Simulation summary

HSE06 run on V_O defect in amorphous InGaZnO4 with a low density of 5.53 g/cm³, sample #6 (168 atoms), Fermi level at the CBM, relative to ½O2 (remark: a learned potential made the glass; not checked against measurements) finished: minimum formation energy among the sites for charge 0 = 2.22 eV